Relaxed structures from a DFT study of one Mn atom on free-standing pristine graphene, at 2% biaxial tension

They can include metastable forms and reference structures, such as a clean host or a free molecule. Learned potentials proposed many of the starting structures, and made any amorphous part.

A slab (C72Mn, net moment 3 μB), relaxed in r2SCAN+rVV10:
73
Lattice="15.0231 0 0 -7.5115 13.0104 0 0 0 14" pbc="T T F"
C 1.261 0.729 5.981
C 3.76 0.725 5.995
C 6.26 0.722 6.003
C 8.76 0.722 6.005
C 11.26 0.724 6.001
C 13.76 0.728 5.986
C 5.008 1.447 6
C 7.51 1.446 6.005
C 10.011 1.447 6.005
C -0.001 1.458 5.982
C 2.512 1.452 5.993
C 12.508 1.452 5.999
C -0.001 2.903 5.995
C 2.506 2.896 5.995
C 5.008 2.893 6.001
C 7.51 2.892 6.006
C 10.013 2.892 6.006
C 12.514 2.896 6.001
C -1.255 3.62 5.999
C 1.252 3.62 5.996
C 3.757 3.616 5.999
C 6.259 3.615 6.004
C 8.761 3.615 6.007
C 11.263 3.616 6.005
C -1.254 5.062 6.002
C 1.251 5.063 6
C 3.755 5.062 6.002
C 6.258 5.06 6.005
C 8.762 5.059 6.006
C 11.266 5.062 6.005
C -2.507 5.784 6.004
C -0.001 5.785 6.002
C 2.504 5.784 6.002
C 5.006 5.783 6.003
C 7.51 5.782 6.005
C 10.014 5.783 6.006
C -2.505 7.228 6.005
C -0.001 7.229 6.004
C 2.503 7.228 6.004
C 5.005 7.227 6.003
C 7.51 7.226 6.003
C 10.016 7.227 6.004
C -3.757 7.949 6.003
C 3.754 7.949 6.003
C 6.257 7.948 6.002
C 8.762 7.948 6.002
C -1.253 7.951 6.005
C 1.25 7.951 6.005
C -3.755 9.395 6.001
C -1.252 9.396 6.004
C 1.25 9.396 6.005
C 3.752 9.394 6.003
C 6.256 9.391 5.998
C 8.764 9.391 5.998
C -5.005 10.115 5.997
C -2.504 10.119 6.002
C -0.002 10.119 6.005
C 2.501 10.118 6.004
C 5.002 10.115 5.999
C 7.51 10.108 5.995
C -4.999 11.559 5.995
C -2.503 11.564 6
C -0.001 11.565 6.005
C 2.5 11.564 6.004
C 4.996 11.559 5.997
C 7.51 11.553 5.982
C -6.252 12.282 5.983
C -3.752 12.287 5.996
C -1.252 12.288 6.003
C 1.248 12.288 6.005
C 3.748 12.286 6.001
C 6.248 12.281 5.984
Mn 0.013 0.001 8.019

A slab (C72Mn, net moment 3 μB), relaxed in r2SCAN+rVV10:
73
Lattice="15.0231 0 0 -7.5115 13.0104 0 0 0 14" pbc="T T F"
C 1.278 0.707 5.996
C 3.774 0.712 5.999
C 6.276 0.713 6
C 8.777 0.712 6.001
C 11.273 0.706 5.998
C 13.787 0.701 5.984
C 0.026 1.43 5.984
C 2.525 1.435 5.997
C 5.025 1.436 6
C 7.525 1.436 6.001
C 10.025 1.434 6
C 12.525 1.429 5.985
C 0.027 2.887 5.983
C 2.526 2.883 5.997
C 5.026 2.881 6
C 7.526 2.881 6.001
C 10.026 2.882 6.001
C 12.525 2.887 5.986
C -1.236 3.616 5.983
C 1.278 3.61 5.995
C 3.774 3.605 5.999
C 6.275 3.604 6
C 8.777 3.605 6.001
C 11.272 3.61 5.999
C 6.276 5.05 6
C -1.236 5.062 5.996
C 1.272 5.054 5.997
C 3.773 5.051 5.999
C 8.778 5.05 6.001
C 11.28 5.054 6
C -2.49 5.778 5.999
C 0.018 5.778 5.998
C 2.522 5.774 5.999
C 5.024 5.773 6
C 7.526 5.773 6.001
C 10.029 5.774 6.001
C -2.488 7.22 6
C 0.017 7.221 6
C 2.52 7.22 6
C 5.024 7.218 6
C 7.527 7.218 6.001
C 10.031 7.22 6.001
C -3.741 7.942 6.001
C -1.236 7.943 6
C 1.269 7.942 6
C 3.772 7.941 6
C 6.275 7.94 6
C 8.779 7.941 6.001
C -3.739 9.386 6.001
C -1.236 9.387 6
C 1.268 9.386 6
C 3.77 9.385 6
C 6.275 9.385 6
C 8.781 9.385 6
C -4.992 10.107 6
C -2.488 10.109 6
C 0.016 10.109 6
C 2.519 10.107 6
C 5.023 10.106 6
C 7.528 10.107 6
C 5.022 11.549 5.998
C 7.529 11.549 5.998
C -4.989 11.553 6
C -2.487 11.554 6
C 0.016 11.554 6
C 2.518 11.552 6
C -6.24 12.273 5.998
C -3.739 12.277 6
C -1.236 12.277 6
C 1.266 12.276 6
C 3.768 12.273 5.999
C 6.275 12.266 5.996
Mn -1.243 2.172 8.017

A slab (C72Mn, net moment 3 μB), relaxed in r2SCAN+rVV10:
73
Lattice="15.0231 0 0 -7.5115 13.0104 0 0 0 14" pbc="T T F"
C 1.242 0.696 5.983
C 3.756 0.702 5.998
C 6.252 0.707 6.004
C 8.754 0.708 6.006
C 11.255 0.707 6.004
C 13.751 0.702 5.997
C -0.02 1.425 5.983
C 2.503 1.425 5.985
C 5.003 1.43 6
C 7.503 1.431 6.006
C 10.004 1.431 6.006
C 12.504 1.429 6.001
C -0.019 2.882 5.985
C 2.504 2.883 5.982
C 5.004 2.878 5.998
C 7.504 2.876 6.005
C 10.004 2.876 6.007
C 12.504 2.877 6.002
C -1.272 3.605 5.999
C 1.242 3.611 5.982
C 3.756 3.606 5.994
C 6.252 3.6 6.002
C 8.753 3.599 6.007
C 11.255 3.6 6.006
C -1.266 5.049 6
C 3.75 5.05 5.995
C 6.251 5.046 6.002
C 8.754 5.045 6.007
C 11.256 5.045 6.006
C 1.242 5.057 5.994
C -2.516 5.769 6.004
C -0.012 5.774 5.998
C 2.496 5.774 5.995
C 5 5.77 6
C 7.502 5.768 6.005
C 10.004 5.768 6.007
C -2.514 7.215 6.005
C -0.01 7.216 6.001
C 2.495 7.216 5.999
C 4.998 7.215 6.001
C 7.502 7.213 6.005
C 10.005 7.213 6.007
C -3.766 7.936 6.006
C -1.264 7.938 6.004
C 1.242 7.938 6.001
C 3.747 7.938 6.001
C 6.25 7.936 6.003
C 8.753 7.935 6.006
C -3.764 9.38 6.006
C -1.262 9.382 6.005
C 1.242 9.382 6.004
C 3.746 9.382 6.003
C 6.248 9.38 6.003
C 8.753 9.38 6.004
C -5.018 10.102 6.004
C -2.514 10.103 6.005
C -0.01 10.105 6.005
C 2.494 10.105 6.004
C 4.997 10.102 6.003
C 7.501 10.101 6.002
C -5.016 11.544 6
C -2.511 11.548 6.004
C -0.009 11.549 6.006
C 2.494 11.549 6.005
C 4.996 11.548 6.002
C 7.5 11.544 5.999
C -6.27 12.261 5.997
C -3.762 12.269 6.001
C -1.261 12.272 6.005
C 1.242 12.273 6.006
C 3.744 12.272 6.004
C 6.246 12.268 5.999
Mn 1.241 2.154 8.018

A slab (C72Mn, net moment 3 μB), relaxed in r2SCAN+rVV10:
73
Lattice="15.0231 0 0 -7.5115 13.0104 0 0 0 14" pbc="T T F"
C 1.256 0.724 5.989
C 3.756 0.722 5.984
C 6.257 0.722 5.983
C 8.757 0.724 5.988
C 11.257 0.728 5.984
C 13.78 0.729 5.983
C 2.505 1.447 5.986
C 5.006 1.446 5.982
C 7.508 1.447 5.985
C 0.009 1.452 5.99
C 10.004 1.452 5.99
C 12.518 1.458 5.982
C 0.003 2.896 5.988
C 2.504 2.892 5.984
C 5.007 2.892 5.981
C 7.509 2.892 5.982
C 10.01 2.895 5.986
C 12.518 2.903 5.989
C -1.251 3.62 5.987
C 1.253 3.616 5.985
C 3.755 3.615 5.982
C 6.257 3.615 5.98
C 8.76 3.616 5.983
C 11.264 3.62 5.986
C -1.253 5.063 5.984
C 1.251 5.062 5.983
C 3.755 5.06 5.981
C 6.258 5.059 5.98
C 8.762 5.061 5.98
C 11.266 5.062 5.982
C -2.505 5.784 5.982
C 0 5.784 5.982
C 2.502 5.783 5.982
C 5.006 5.782 5.981
C 7.51 5.783 5.98
C 10.012 5.784 5.98
C -2.505 7.229 5.98
C -0.001 7.228 5.982
C 2.501 7.227 5.983
C 5.006 7.226 5.983
C 7.512 7.227 5.981
C 10.014 7.228 5.979
C 1.25 7.949 5.983
C 3.754 7.948 5.985
C 6.258 7.948 5.984
C 8.762 7.949 5.981
C -3.757 7.951 5.979
C -1.253 7.951 5.98
C -3.756 9.396 5.981
C -1.254 9.396 5.981
C 1.249 9.394 5.985
C 3.752 9.391 5.988
C 6.26 9.391 5.987
C 8.765 9.395 5.984
C -5.008 10.119 5.983
C -2.505 10.119 5.981
C -0.003 10.118 5.984
C 2.499 10.115 5.988
C 5.006 10.108 5.99
C 7.514 10.115 5.988
C -5.006 11.564 5.985
C -2.505 11.565 5.982
C -0.004 11.564 5.986
C 2.493 11.559 5.991
C 5.006 11.553 5.983
C 7.52 11.559 5.991
C -6.256 12.287 5.989
C -3.755 12.288 5.984
C -1.255 12.288 5.983
C 1.245 12.286 5.989
C 3.744 12.281 5.983
C 6.268 12.282 5.985
Mn 12.52 0.003 8.021

A slab (C72Mn, net moment 3 μB), relaxed in r2SCAN+rVV10:
73
Lattice="15.0231 0 0 -7.5115 13.0104 0 0 0 14" pbc="T T F"
Mn 15.007 0.009 5.981
C 1.243 0.739 8.018
C 3.743 0.734 8.003
C 6.243 0.732 8
C 8.743 0.732 8.001
C 11.243 0.734 8.005
C 13.743 0.738 8.017
C -0.019 1.467 8.019
C 2.495 1.462 8.006
C 4.991 1.457 8.001
C 7.493 1.456 8
C 9.994 1.457 8.002
C 12.49 1.461 8.006
C -0.018 2.913 8.007
C 2.489 2.906 8.005
C 4.99 2.902 8.001
C 7.493 2.901 8
C 9.995 2.902 8.002
C 12.497 2.905 8.005
C -1.272 3.63 8.005
C 1.235 3.63 8.005
C 3.739 3.626 8.002
C 6.241 3.625 8
C 8.743 3.625 8
C 11.246 3.626 8.002
C -1.271 5.072 8.002
C 1.234 5.072 8.003
C 3.738 5.072 8.001
C 6.241 5.069 8
C 8.745 5.069 8
C 11.248 5.071 8.001
C -2.524 5.794 8.001
C -0.019 5.794 8.002
C 2.486 5.794 8.001
C 4.989 5.792 8.001
C 7.492 5.792 8
C 9.996 5.792 8
C -2.522 7.238 8
C -0.018 7.239 8.001
C 2.485 7.238 8.001
C 4.988 7.236 8.001
C 7.493 7.236 8.001
C 9.998 7.236 8
C -3.774 7.959 8
C -1.271 7.961 8
C 1.233 7.961 8.001
C 3.736 7.959 8.002
C 6.24 7.958 8.002
C 8.745 7.958 8.001
C -3.772 9.405 8
C -1.27 9.406 8
C 1.233 9.406 8.001
C 3.735 9.404 8.003
C 6.239 9.401 8.005
C 8.746 9.401 8.003
C -5.023 10.125 8.003
C -2.521 10.128 8
C -0.019 10.129 8
C 2.484 10.128 8.002
C 4.985 10.124 8.005
C 7.492 10.117 8.006
C -5.016 11.569 8.004
C -2.52 11.574 8
C -0.019 11.574 8
C 2.483 11.574 8.003
C 4.979 11.569 8.007
C 7.492 11.563 8.018
C -6.269 12.292 8.016
C -3.769 12.296 8.003
C -1.269 12.298 8
C 1.231 12.298 8.001
C 3.731 12.296 8.005
C 6.231 12.291 8.019

A slab (C72Mn, net moment 3 μB), relaxed in r2SCAN+rVV10:
73
Lattice="15.0231 0 0 -7.5115 13.0104 0 0 0 14" pbc="T T F"
Mn 12.499 0.014 5.981
C 1.257 0.724 8.007
C 3.757 0.722 8.004
C 6.257 0.722 8.003
C 8.757 0.724 8.004
C 11.257 0.728 8.017
C 13.781 0.729 8.019
C 2.505 1.447 8.005
C 5.006 1.446 8.004
C 7.508 1.447 8.003
C 0.009 1.452 8.008
C 10.004 1.452 8.005
C 12.519 1.457 8.019
C 0.003 2.896 8.007
C 2.504 2.892 8.005
C 5.007 2.891 8.004
C 7.509 2.892 8.003
C 10.011 2.895 8.004
C 12.519 2.903 8.007
C -1.251 3.62 8.006
C 1.253 3.616 8.006
C 3.755 3.615 8.005
C 6.257 3.615 8.004
C 8.76 3.616 8.003
C 11.265 3.62 8.005
C -1.252 5.062 8.004
C 1.251 5.062 8.005
C 3.755 5.059 8.005
C 6.258 5.059 8.004
C 8.762 5.061 8.003
C 11.266 5.062 8.003
C -2.505 5.784 8.003
C 0 5.784 8.004
C 2.502 5.783 8.005
C 5.006 5.782 8.005
C 7.51 5.782 8.004
C 10.013 5.784 8.003
C -2.505 7.229 8.003
C -0.001 7.228 8.004
C 2.501 7.227 8.005
C 5.006 7.226 8.006
C 7.512 7.226 8.004
C 10.015 7.228 8.003
C 1.25 7.949 8.005
C 3.754 7.948 8.006
C 6.259 7.948 8.006
C 8.762 7.949 8.004
C -3.757 7.951 8.003
C -1.253 7.951 8.003
C -3.756 9.396 8.003
C -1.253 9.396 8.003
C 1.249 9.394 8.004
C 3.753 9.391 8.008
C 6.26 9.391 8.007
C 8.765 9.394 8.004
C -5.008 10.118 8.004
C -2.505 10.119 8.003
C -0.003 10.118 8.003
C 2.499 10.115 8.007
C 5.007 10.108 8.009
C 7.514 10.115 8.006
C -5.006 11.564 8.004
C -2.505 11.564 8.003
C -0.003 11.564 8.003
C 2.493 11.558 8.007
C 5.007 11.553 8.019
C 7.521 11.559 8.007
C -6.255 12.286 8.006
C -3.755 12.288 8.004
C -1.255 12.288 8.003
C 1.245 12.286 8.005
C 3.745 12.281 8.019
C 6.268 12.282 8.017
